orthorhombic Sn2Ge3Se5 (Immm), +1.5% equibiaxial strain in (001) by r²SCAN → total energy per atom referenced to zero strain 3.738 meV atom⁻¹, mean biaxial stress (tension positive) 1.703 GPa
tetragonal Co2WSi3 (cobalt tungsten silicide) (P-4m2), +1.6% equibiaxial strain in (001) by GGA-PBEsol → total energy per atom referenced to zero strain 7.789 meV atom⁻¹, mean biaxial stress (tension positive) 5.805 GPa
orthorhombic HfZrSe10 (hafnium zirconium selenide) (Amm2), -3.6% equibiaxial strain in (001) by rVV10 → total energy per atom referenced to zero strain 27.04 meV atom⁻¹, mean biaxial stress (tension positive) -4.743 GPa
monoclinic BaScAgSe3 (barium scandium silver selenide) (P2_1/m), -0.8% equibiaxial strain in (001) by PET-OMat-S (machine-learned potential) → total energy per atom referenced to zero strain 0.638 meV atom⁻¹, mean biaxial stress (tension positive) -0.468 GPa